We ran DFT-PBEsol on the band of the antisymmetric deformation of SiH3 bonded to Si (2 modes per cell) at the reacting site after the step SiH3CH3(g) → SiH3* + CH3* (at two bonded surface atoms (bare Si and bare Si)) on otherwise H-saturated Si(110) surface (1.3 nm² cell) (remark: not checked against measurements; the product may have lower forms; rough, from few k-points) and found that its infrared intensity (per cell, summed over both in-plane directions) is 170 km/mol.
We ran DFT-PBEsol on the band of the skeletal bend at CH bonded to two C and Hf (the lower in wavenumber of 2 such; 4 modes per cell) at the reacting site after the step O-H* + HfCp2Me2 → O-Hf(C5H5)2Me* + CH4 on α-cristobalite SiO2(101) with 4.9 single silanols per nm² (1.6 nm² cell) (remark: not checked against measurements; the product may have lower forms) and found that its infrared intensity (per cell, field normal to the surface) is 0.7 km/mol.
When the band of the symmetric Si-N stretch of NH bonded to two Si (mixed with the rock of CH3 bonded to Si; symmetric Si-C stretch of CH3 bonded to Si; one mode per cell) at the reacting site after the step N-H* + SiMe3Cl → N-SiMe2Cl* + CH4 on β-phase Si3N4 (0001) surface with areal densities of 6.0 NH2/nm² and 6.0 NH/nm² (1.5 nm² cell) is calculated with HSE06-D3(BJ) (remark: not checked against measurements; the product may have lower forms; less sure, as it couples to atoms that were held), the infrared intensity (per cell, field normal to the surface) is 6.1 km/mol.